compound  symmetry  system  functional  remark  change in rigid work of separation per W atom relative to the pure crystal [eV]  peak cohesive stress in unrelaxed cleavage, approximated by the stress at r2SCAN's peak-stress opening [GPa]  relative change in peak traction compared with the pure crystal, estimated at the r2SCAN peak opening [%]
Ir  Fm-3m  (111) cleavage through a layer of substitutional W on Ir sites, Γ_W = 3.91 nm⁻² (1 per 4 primitive 2D cells), cell charge q = 0, cleaved between atomic planes spaced by 2.22 Å  r2SCAN+rVV10 on r2SCAN geometries  not checked against measurements  0.59  47.1  4.6